With transition-state theory on r²SCAN+rVV10, we obtain for H2 adsorbed on a full inhibitor layer of butylphosphonic acid (bound by BuPO3H2 + H* → PC4H10O3* + H2; 5.1 per nm²) on Si(100)-(2×1) with two H per dimer, one on each dimer atom (1.18 nm² cell) (remark: this method missed its lab check on layers' densities and losses) a log10 of the prefactor of molecular desorption in s⁻¹ (250 °C) of 12.0, a log10 of the rate constant of molecular desorption in s⁻¹ (150 °C) of 12.5, a log10 of the rate constant of molecular desorption in s⁻¹ (250 °C) of 12.4, a log10 of the rate constant of molecular desorption in s⁻¹ (350 °C) of 12.3 and a log10 of the rate constant of molecular desorption in s⁻¹ (450 °C) of 12.3.

Calculations on MoCl5 adsorbed on a full inhibitor layer of benzenethiol (bound by PhSH → C6H5S* + ½ H2; 2.0 per nm²) on bare W(110) (1.48 nm² cell) with transition-state theory on r²SCAN+rVV10 (remark: not checked against measurements; the inhibitors move aside, over an unknown barrier; with estimated vibrations) yield a log10 of the prefactor of molecular desorption in s⁻¹ (400 °C) of 18.7.

Calculations on H2 adsorbed on amorphous WO3 with 4.1 OH per nm² (a model of tungsten's native oxide), carrying the product of MoO2(acac)2 → MoO2(acac)* + acac* (1.46 nm² cell) with transition-state theory on r²SCAN+rVV10 (remark: not checked against measurements; one patch of a glass that a learned potential made; the precursor's own reaction is doubtful) yield a log10 of the prefactor of molecular desorption in s⁻¹ (250 °C) of 12.7, a log10 of the rate constant of molecular desorption in s⁻¹ (150 °C) of 12.9, a log10 of the rate constant of molecular desorption in s⁻¹ (250 °C) of 12.8, a log10 of the rate constant of molecular desorption in s⁻¹ (350 °C) of 12.8 and a log10 of the rate constant of molecular desorption in s⁻¹ (450 °C) of 12.8.